Calculated properties

K₃Ag₂F₇ (space group Ccce), Zn substitutional on Ag, 1 in 4; DFT-r2SCAN; DOS near E_F (about ±0.4 eV): 0.234 states/eV per atom
ZrRuAl (space group Cmcm), neutral antisite Ru on the Al sublattice, 36-atom cell; r²SCAN+D3(BJ)-ATM; DOS near E_F (about ±0.4 eV): 0.596 states/eV per atom